With PET-MAD-S 1.6 (machine-learned potential), we obtain for YScTl2Se4 (P-1) (P-1-ordered) a compression modulus of 41 GPa. Calculations on Ba2AuP (R3m) with GGA-PBEsol yield a compression modulus of 29 GPa. With PET-OMAD-S (machine-learned potential), we obtain for TaPb2 (Fddd) a compression modulus of 94 GPa. Calculations on Fe3CoPdCu (P3m1) with PET-OMat-S (machine-learned potential) yield a compression modulus of 164 GPa. With MACE-MPA-0 (machine-learned potential), we obtain for Co4Ni5In (P4/mmm) a compression modulus of 178 GPa. Calculations on LiNbOsSn (F-43m) with PET-OMAD-S (machine-learned potential) yield a compression modulus of 167 GPa. Calculations on RhPd3Cu4 (I4/mmm) with MACE-MPA-0 (machine-learned potential) yield a compression modulus of 143 GPa. Calculations on Co5CuAg6 (Cmmm) with EAM (force field) yield a compression modulus of 148 GPa. With MACE-MPA-0 (machine-learned potential), we obtain for Ti4Ni2Si3Ge (Amm2) a compression modulus of 162 GPa. With PET-OMat-S (machine-learned potential), we obtain for Ba5Cd (C2/m) a compression modulus of 10 GPa. With MACE-MPA-0+D3(BJ) (machine-learned potential), we obtain for Hf3ZrO8 (R-3m) a compression modulus of 254 GPa. With MACE-MPA-0 (machine-learned potential), we obtain for CoNiAl4O8 (F-43m) (remark: not the ground state) a compression modulus of 189 GPa. Calculations on NiCr2SnO6 (R3) with SevenNet-0 (machine-learned potential) yield a compression modulus of 169 GPa. With HSE, we obtain for MnIr2Al4 (R-3m) a compression modulus of 163 GPa. With GGA-PBEsol, we obtain for B2 UBi a compression modulus of 84 GPa. With MACE-MPA-0 (machine-learned potential), we obtain for AgIn6Sb (P4/mmm) (remark: doubtful: it relaxed to a cell whose proportions differ from the given one's by over 8%) a compression modulus of 38 GPa. With GGA-PBEsol, we obtain for YIrIn (C2/m) (at the lattice parameters of YCoIn) a compression modulus of 115 GPa. With MACE-MPA-0 (machine-learned potential), we obtain for VTa2TiN4 (P3m1) a compression modulus of 333 GPa. Calculations on Mg2NiCd (Fm-3m) (at the lattice parameters of Mg2NiCu) with GGA-PBEsol yield a compression modulus of 137 GPa. Calculations on Al2CS (I-42d) with SevenNet-l3i5 (machine-learned potential) yield a compression modulus of 117 GPa. Calculations on MgLa2Li3Al4 (P-4m2) (on the lattice of MgLa2Zn3Al4) with HSE yield a compression modulus of 59 GPa. With GGA-PBEsol, we obtain for Hf2ZrTi3Sn3 (Amm2) a compression modulus of 124 GPa. With EAM (force field), we obtain for Ti2Au3 (Cmcm) a compression modulus of 133 GPa. With PET-OMat-S (machine-learned potential), we obtain for Mn2Ir4InAl (P4/mmm) a compression modulus of 213 GPa.